Calculations on Sc$_{5}$As$_{4}$Se (space group I4/m) with DFT-PBEsol yield a minimum optical phonon frequency ω$_{min}$ at the Γ point (imaginary modes negative) of 107.2 1/cm.
Calculations on V$_{2}$Zr$_{3}$C$_{5}$ (space group C2/m) with DFT-r2SCAN yield an electronic DOS in a window of about ±0.4 eV centered on the Fermi energy of 0.392 states/eV per atom.
With WC, we obtain for a neutral Au-on-Ge antisite (AuGe) in Au$_{3}$SrGe (space group C2/m) (calculated in a cell of 30 atoms) an electronic DOS in a window of about ±0.4 eV centered on the Fermi energy of 0.344 states/eV per atom.
With DFT-PBEsol, we obtain for a Ba substitutional on Sr (BaSr) (9-fold site) in Zn$_{2}$MgSr$_{5}$ (space group Fmmm) (sublattice concentration 1/20) a substitutional energy of 0.07 eV.
With v2-sregTM, we obtain for the (001) surface of Au2Al (space group I41/amd) (5.7 Å film) a work function Φ of 4.84 eV.
Calculations on the (11-20) Cu$_{2}$Co surface (space group P-6m2) (t$_{film}$ = 6.2 Å) with DFT-r2SCAN yield a net magnetization of 0.62 Bohr magnetons per atom.
Calculations on CuPtW (space group P4/nmm) with PET-OMat-S (machine-learned potential) yield a stiffness matrix element C44 of 80.62 GPa, an isotropic Poisson ratio (VRH) of 0.325, a polycrystalline longitudinal elastic wave velocity v$_{l}$ of 4.419 km/s, a transverse elastic wave velocity in the polycrystal of 2.250 km/s and a θ$_{D}$ from the mean sound velocity of 307.9 K.
Calculations on ScInS2 (space group P63/mmc) with HSEsol yield a calculated band gap E$_{g}$ of 0.87 eV.
With r2SCAN-L, we obtain for a W substitutional on Bi (WBi) (site 1 of 2) in Bi$_{4}$InTe$_{7}$ (space group P-3m1) (8.33% W-doped) an electronic DOS in a window of about ±0.4 eV centered on the Fermi energy of 0.187 states/eV per atom.
Calculations on the (001) BiScO$_{4}$ surface (space group P2/c) (t$_{film}$ = 10.6 Å) with DFT-HSE06 yield a surface energy σ of 1.28 J/m2.
With DFT (LDA), we obtain for Sn$_{2}$MgO$_{3}$ (space group C2/m) a formation enthalpy of -1.96 eV/atom.
Calculations on NbSe4 (space group P4/mcc) with DFT-HSE06 yield an electronic DOS in a window of about ±0.2 eV centered on the Fermi energy of 0.209 states/eV per atom.
Calculations on a Sb substitutional on Ge (SbGe) in Sr$_{3}$GeO (space group Pnma) (25% Sb-doped) with DFT-HSE06 yield a calculated largest spacing between adjacent energy levels near the Fermi level of 0.463 eV and a calculated E$_{LUMO}$ − E$_{HOMO}$ of 0.000 eV.
Calculations on Cl substituting for Te in kotulskite (PdTe) (space group P63/mmc) (1 in 16) with DFT (LDA) yield an electronic DOS in a window of about ±0.4 eV centered on the Fermi energy of 0.537 states/eV per atom.
Calculations on Al$_{3}$Ba$_{2}$ (space group P-1) with BLYP yield an electronic DOS in a window of about ±0.4 eV centered on the Fermi energy of 0.615 states/eV per atom.
Calculations on the (001) surface of IrSbAs (space group P21/c) (11.7 Å film) with HISS yield a calculated band gap E$_{g}$ of 0.00 eV. When bulk IrSbAs (phase not stated) is measured, the band gap is 0.4 eV (ceramic, approximate thermal gap, sintered sample, data up to 800 K, resistivity versus temperature).